DFT results

PBEsol run on LaBaBS4 (space group C2/m) finished: orientationally averaged effective hole mass (harmonic average) = 0.749 m_0
LMBJ run on ScHf2NbO8 (space group I-4m2) finished: orientationally averaged effective hole mass (harmonic average) = 3.485 m_0
r2SCAN run on Cu2BeSiTe4 (space group I-42m) finished: orientationally averaged effective hole mass (harmonic average) = 0.218 m_0
r2SCAN run on Zn4S2SeTe (space group P3m1), +2% uniaxial strain along [0001], other dimensions held finished: orientationally averaged effective hole mass (harmonic average) = 0.318 m_0, ΔE vs. the undeformed cell = 3.439 meV per atom, longitudinal stress in uniaxial tension (+) or compression (−) = 2.527 GPa
LDA run on AlNa2H5 (space group P4/mmm), +3.6% (110) biaxial strain finished: orientationally averaged effective hole mass (harmonic average) = 0.831 m_0, median energy of optical transitions = 6.459 eV, ΔE vs. the undeformed cell = 4.318 meV per atom, average of the two in-plane principal stresses (tension taken as positive) = 1.873 GPa
rev-vdW-DF2 run on MgSc2GeO5 (space group P3m1) finished: orientationally averaged effective hole mass (harmonic average) = 3.194 m_0, median energy of optical transitions = 6.303 eV
r2SCAN run on Zn3BeTe3S (space group R3m) finished: orientationally averaged effective hole mass (harmonic average) = 0.339 m_0
r2SCAN run on AgLi3Cl4 (space group R3m) finished: orientationally averaged effective hole mass (harmonic average) = 2.759 m_0